Ag5InSbSn (space group Pmm2, orthorhombic), (001) plane strained biaxially by +1.5% by PET-OMAD-S (machine-learned potential) -> mean atomic volume 20 Å³ per atom
chalcopyrite zinc silicon diarsenide, (001) plane strained biaxially by -2% by DFT (PBEsol) -> E_strain 6.589 meV per atom, direction-averaged in-plane stress σip (positive for tension) -2.477 GPa
Cd3Mn (space group P4/mmm, tetragonal), under +1.5% shear between [100] and [001] by DFT (PBE) -> density of electronic states g(E) within roughly 0.4 eV on either side of the Fermi level 0.519 states/eV per atom, largest single-site spin moment (m_max) 3.691 μ_B, E_strain 0.473 meV per atom, shear component of the stress tensor 0.504 GPa
Ta6Cr7 (space group R-3m) by DFT (PBE) -> ΔEf -0.1 eV atom⁻¹
ordered Mo0.5W0.5O2 (space group Cmmm, orthorhombic) by PET-OMAD-S (machine-learned potential) -> mean atomic volume 11 Å³ per atom
ordered Sn3.5Ge1.5C (space group P3m1, trigonal) by DFT (PBE) -> mean atomic volume 29 Å³ per atom
Ga (elemental gallium) (space group Cmce, orthorhombic), biaxially strained by +3.6% in the (100) plane, cell otherwise fixed by PBE+rVV10L -> computed bandgap 0.0 eV [measured: unstrained Ga (Cmce): band gap 0 eV (a metal, no gap)]
ordered Ge0.5Si0.5O2 (space group Cmmm, orthorhombic), -1% [100] uniaxial strain by DFT (PBE) -> maximum first-shell bond length around oxygen 1.950 Å, average transverse strain 0.120 %
ordered Hg0.25Zn0.75S (space group P-4m2, tetragonal) by PBE+D3(BJ) -> mean atomic volume 21 Å³ per atom
B2LaO6Sc (space group R-3, rhombohedral), -1.5% [11-20] uniaxial strain by r2SCAN meta-GGA -> computed minimum direct band gap 5.304 eV
Al2GaInN4 (space group P3m1, trigonal) by DFT-LDA -> B0 187 GPa
CSi6Sn (space group R3m, rhombohedral) by DFT (PBE) -> mean atomic volume 19 Å³ per atom